## Pd2B (110) in Pnnm, 3.5 Å film
vdW-DF results
calculated bandgap energy: 0.00 eV

## Au2Ag8Zn in C2/m
PBEsol results
lowest zone-center optical phonon frequency (negative if imaginary): 64.84 cm⁻¹

## Al2GaP2As in Imm2, (010) surface, 7.8 Å film
r²SCAN results
conduction band minimum below the vacuum level: 4.18 eV

## CaIrPtSi2 in P4/nmm, neutral platinum on the iridium site, 30-atom cell, from the pure elements
r2SCAN+D3(BJ)+SOC results
remark: doubtful: it includes the strain energy of another functional's geometry
energy of formation: -0.06 eV

## TiRuPtAl in P4mm, substitutional zirconium impurity at the titanium site, 1 in 8
HSE06 results
remark: doubtful: it includes the strain energy of another functional's geometry
substitution energy E_sub: 0.43 eV

## PtPdSn4 in P4/mmm, neutral vacant tin site, 24-atom cell
r²SCAN results
density of electronic states g(E) within roughly 0.4 eV on either side of the Fermi level: 0.371 states/eV per atom

## anti-B-sesquioxide-type Mg3N2 in C2/m, neutral Mg vacancy (site 4 of 5), 45-atom cell
MGGAC results
calculated largest gap near EF: 2.082 eV
calculated occupied-unoccupied gap: 0.000 eV
observed: undoped Mg3N2 (anti-bixbyite, Ia-3): band gap = 2.8 eV

## Ta2Mo2Se5Te3 in P3m1
rVV10 results
density of electronic states g(E) within roughly 0.4 eV on either side of the Fermi level: 0.436 states/eV per atom
highest spin magnetic moment among all atomic sites: 0.000 μ_B

## ScGeO (100) in P4/nmm, 5.5 Å film
r²SCAN results
mean nearest-neighbor separation: 2.190 angstrom
extent of the slab's atomic coordinates along the surface normal: 3.749 angstrom
minimum nearest-neighbour distance: 2.001 angstrom

## beta-PtO2 in Pnnm, (110) surface, 12.7 Å film
BLYP results
work function Φ: 6.42 eV

## Co2Zr3Ge4 in C2/m
r²SCAN results
mass density: 7.711 g/cm³
mean nearest-neighbor separation: 2.461 angstrom
unit-cell parameter a: 10.20 angstrom
b-axis length: 3.974 angstrom
lattice constant c: 7.674 angstrom
conventional unit cell angle β: 109.2 °

## Ge2STe in P21/m, (010) surface, 6.0 Å film
HISS results
calculated Eg^dir: 1.437 eV